Computed values

C2GaTi3 MAX phase by r2SCAN with the coupling to phonons -> Sommerfeld coefficient γ in r2SCAN, with any correction for spin-orbit coupling 4.82 mJ/(mol K²)